Calculated properties

Task: estimate the RPBE//r2SCAN+rVV10 result for the reaction Ru(chd)(CO)3 → Ru(chd)(CO)2* + CO (neutral ligand's displacement; chd = 1,3-cyclohexadiene) on α-cristobalite SiO$_{2}$(101) surface with a single-silanol density of 4.9 nm⁻² (A = 1.63 nm² per surface cell) (remark: not checked against measurements).
Answer: transition-state energy relative to the adsorbed state 1.75 eV, ΔE‡ measured from the infinitely separated reactants 1.92 eV, reverse barrier height with respect to the products in their adsorbed state 0.17 eV and E$_{a}$,overall incl. desorption (largest energy increase from any state to a later one) 1.92 eV

Q: What does r2SCAN+rVV10 give for the reaction HfCl3* → HfCl2* + Cl* (further dissociation; following HfCl4 → HfCl3* + Cl*; the grafted Hf is bonded to three O of the surface) on pristine amorphous InGaZnO$_{4}$ (in-plane supercell area of 1.16 nm²) (remark: one patch of a glass that a learned potential made; other bonds change too)?
A: The zero-point correction to the activation barrier is 0.00 eV and the zero-point correction to the reaction energy is 0.01 eV.

Task: estimate the r2SCAN result for H$_{i}$–C$_{N}$ in sinoite (Si$_{2}$N$_{2}$O) (C1-symmetric defect with net charge 0).
Answer: H–C bond length at the defect 1.104 Å and net integrated spin magnetization 0 Bohr magnetons

Task: estimate the LAK result for N interstitial in a stack of monoclinic HfO$_{2}$(010) between two W(110) electrodes (at interface 1, 1.3 Å away from the last atomic plane of the electrode, 9.4×10¹³ cm⁻²) (remark: one site in one model; not checked against measurements).
Answer: E$_{form}$ (E$_{F}$ = electrode Fermi level, μ referenced to molecular N$_{2}$) -2.55 eV

Task: estimate the r2SCAN+rVV10 result for bis(tert-butylimido)bis(dimethylamido)molybdenum adsorbed on amorphous WO$_{3}$ with 4.1 OH/nm² (model of the native oxide on W) (A = 1.46 nm² per cell) (remark: one patch of a glass that a learned potential made).
Answer: d$_{min}$(N_molecule–W_surface) 2.20 Å, d$_{min}$(Mo_molecule–O_surface) 2.30 Å, maximum Mo-N bond elongation upon adsorption 13 % and Bader net charge of the adsorbate 0.26 e

Q: What does RPBE//rev-vdW-DF2 give for direct CN dissociation (CN* → C* + N*) on N-covered Rh(111) with 6.0 N adatoms per nm² before reaction (in-plane cell area 1.01 nm²) (remark: not checked against measurements; the layer rearranges into a lower form than its reference; the layer has a lower arrangement that the search missed)?
A: The reaction energy for separately adsorbed reactants and products is 0.84 eV.

Task: estimate the PBE0-D3(BJ)//ωB97X-D3(BJ) result for gaseous SiH2MeCl (name: chloro(methyl)silane) (remark: not checked against measurements).
Answer: IE_v 10.90 eV and adiabatic ionization energy (AIE) 10.33 eV

Task: estimate the scalar-relativistic r2SCAN result for a free pair of neutral fluorine and manganese atoms (lowest electronic state located, positive if the negative end points away from Mn).
Answer: dipole moment at R = 0.9 Å -3.74 D, dipole moment at R = 1 Å -1.98 D, dipole moment at R = 1.1 Å -1.40 D, dipole moment at R = 1.2 Å -0.73 D, dipole moment at R = 1.3 Å 0.07 D and dipole moment at R = 1.4 Å 0.72 D

Q: What does rev-vdW-DF2//r2SCAN+rVV10 give for the reaction Hf(NMe2)4 → C8H23HfN4* + H* (by C-H scission; Hf(NMe2)4 = tetrakis(dimethylamido)hafnium) at a full inhibitor layer of ethanol (bound by EtOH → C2H5O* + ½ H2; 5.4 per nm²) on Co (0001), bare (A = 1.47 nm² per cell) (remark: not checked against measurements; the inhibitors move aside, over an unknown barrier)?
A: The energy change of reaction from isolated reactants to adsorbed products is 1.07 eV.

Task: estimate the rev-vdW-DF2 result for CH$_{3}$CHO(ads) → CH$_{2}$CHO(ads) + H(ads) on the Cu(111) surface.
Answer: breaking C-H bond distance at the TS 1.58 Å, ν‡ (magnitude of the imaginary frequency, fixed slab) 976 1/cm, net adsorbate charge at the transition state from Bader analysis -0.50 e and E$_{ZPE}$(TS) − E$_{ZPE}$(IS) -0.18 eV

Task: estimate the ωB97X-D3(BJ) result for gaseous MoCl4 (name: molybdenum tetrachloride).
Answer: charge on the Mo atom from Hirshfeld population analysis (HPA) 0.61 e, Hirshfeld net atomic charge on each chlorine -0.15 e, Hirshfeld ρ$_{s}$(Mo) 1.53 and Hirshfeld N$_{α}$ − N$_{β}$ for each Cl atom 0.12

Q: What does r2SCAN give for a Ga atom (bonded to 4 O; 3.47 Å from the defect) at an O vacancy (charge 0; the missing O was bonded to 3 In and 1 Ga; nearest metals Ga at 1.5 Å, In at 1.8 Å, In at 2.4 Å, In at 3.3 Å and Ga at 3.3 Å) in amorphous In-Ga oxide (In:Ga = 3:1) (remark: not checked against measurements; a learned potential made the glass; with the core hole its sign may differ)?
A: The initial-state gallium 1s core-electron binding energy minus its mean value in the film without defects is -0.01 eV and the defect-induced initial-state shift in the Ga 1s binding energy of the same atom is -0.27 eV.